Compound & Space group & Theory & Remark & Energy relative to the P42/mnm order [meV/atom] \\
\hline
orthorhombic MgSb$_2$O$_6$ & Cmmm & PBE+D3(BJ) & doubtful: it includes the strain energy of another functional's geometry & 65.08 \\